DFT results

crystal, space group, case, functional, result, lab value
PtCuAl4, Cmmm, at 9 GPa, DFT-r2SCAN, lattice constant a 5.628 Å; lattice constant b 8.179 Å; lattice constant c 4.083 Å; density 6.477 g/cm³; mean distance to the nearest neighbour 2.466 Å; shortest distance from Pt to its first shell of neighbours 2.482 Å, -
orthorhombic EuRh2Sn4, Cmcm, -, PBE+U, lattice constant a 16.57 Å; lattice constant b 6.437 Å; lattice constant c 6.004 Å, -
rhombohedral Cu4CrMn3O8, R-3m, -, PBE+U, lattice constant a 3.121 Å; lattice constant c 68.48 Å, -
LiCuB2C2, Imm2, +1.6% uniaxial strain along [001], DFT-PBEsol, lattice constant a 2.757 Å; lattice constant c 4.809 Å; density 3.955 g/cm³; mean distance to the nearest neighbour 1.757 Å; shortest distance from B to its first shell of neighbours 1.588 Å; longest distance from B to its first shell of neighbours 1.623 Å, -
hexagonal WReS4, P-6m2, under 6 GPa, r2SCAN+rVV10, lattice constant a 3.125 Å; lattice constant c 11.66 Å; density 8.393 g/cm³; mean distance to the nearest neighbour 2.387 Å; mean distance from the S site to its 3 nearest neighbours 2.387 Å, -
ω-Ti, -, -, DFT-PBEsol, lattice constant a 4.513 Å; lattice constant c 2.797 Å; density 4.834 g/cm³; mean distance to the nearest neighbour 2.669 Å, "a = 4.625, c = 2.813 Å (ω, hP2, metastable, decompressed); Ti (P63/mmc): density = 4.5 g/cm³ (298 K)"
TiSi2O6, C222, -3% biaxial strain in the (001) plane, DFT-PBE, lattice constant a 5.023 Å; lattice constant b 9.208 Å; lattice constant c 6.068 Å; density 2.367 g/cm³; mean distance to the nearest neighbour 1.643 Å; shortest distance from Ti to its first shell of neighbours 1.807 Å, -
rhombohedral GeSi4C4Sn, R3m, -, DFT-PBE, lattice constant a 3.296 Å; lattice constant c 42.52 Å; density 4.379 g/cm³; mean distance to the nearest neighbour 1.968 Å; shortest distance from Si to its first shell of neighbours 1.848 Å; longest distance from Si to its first shell of neighbours 1.993 Å, -